Calculated properties

Formula; Case; Method; Remark; Result
Si_Al point defect close to the interface of amorphous Al2O3 on amorphous InGaZnO4; distance to interface 2 = 0.5 Å, in a-Al2O3, O coordination number 4; hybrid DFT (HSE06); one site in one model; "total spin magnetic moment (q = +1) 0.00 Bohr magnetons; nearest-neighbour distance of the Si atom (Si–O), q = +1 1.604 Å; IAO charge on the silicon atom (q = +1) 1.76 e"
H interstitial near the interface between HfO2 and In-terminated InAs(001); 1.8 Å into the InAs from interface 1, the upper cation-terminated (001) face of InAs against HfO2, bonded to 1 O at charge +1, bonded to 1 In at charge -1; hybrid DFT (HSE06); "one site in one model; its depth differs with its charge"; "total spin magnetic moment (q = +1) 0.00 Bohr magnetons; nearest-neighbour distance of the H atom (H–O), q = +1 0.988 Å; IAO charge on the hydrogen atom (q = +1) 0.36 e"
O-vacancy–S complex near the interface of SiO2 on the basal polar faces of 4H-SiC; 0.7 Å into the amorphous SiO2 from interface 2, the C face (000-1) of 4H-SiC against SiO2; hybrid DFT (HSE06); one site in one model; "total spin magnetic moment (q = -2) 0.00 Bohr magnetons; nearest-neighbour distance of the S atom (S–Si), q = -2 2.021 Å; IAO charge on the sulfur atom (q = -2) -0.57 e"
In on Hf's site near the interface of amorphous HfO2 on amorphous In3GaZn2O8; 2.1 Å into the amorphous HfO2 from interface 2, at a site bonded to 7 O; hybrid DFT (HSE06); one site in one model; "total spin magnetic moment (q = -1) 0.00 Bohr magnetons; nearest-neighbour distance of the In atom (In–O), q = -1 2.129 Å; IAO charge on the indium atom (q = -1) 1.17 e"